{"formula": "Pd₃Se₂", "sg": "R32", "xc": "TM", "calculated band gap [eV]": 0.00}
{"formula": "Mg3ZnO4", "sg": "C2/m", "xc": "mBJ", "calculated band gap [eV]": 5.19}
{"formula": "Ga2AlPBi2", "sg": "I-4m2", "xc": "DFT-HSE06", "calculated band gap [eV]": 0.00}
{"formula": "ordered Zn₀.₅Cd₀.₂₅Hg₀.₂₅S₀.₇₅Se₀.₂₅", "sg": "Amm2", "case": "+2.25% biaxial strain in the (100) plane, other dimensions held", "xc": "ωB97X", "calculated band gap [eV]": 5.77}
{"formula": "BaCsP", "sg": "P4/nmm", "xc": "DFT-HSE06", "calculated band gap [eV]": 1.51}
{"formula": "ZnMnSr₂O₂Te₂", "sg": "Cm", "xc": "r2SCANh", "calculated band gap [eV]": 2.68}
{"formula": "wurtzite BeTe", "sg": "P6₃mc", "case": "+1.5% biaxial strain in the (11-20) plane, other dimensions held", "xc": "DD-RSH-CAM", "calculated band gap [eV]": 3.07, "experiment": "unstrained BeTe (F-43m): band gap 2.8 eV"}
{"formula": "PtZrHfSe₆", "sg": "P3m1", "case": "+1% biaxial strain in the (0001) plane, other dimensions held", "xc": "sX-LDA", "calculated band gap [eV]": 0.15}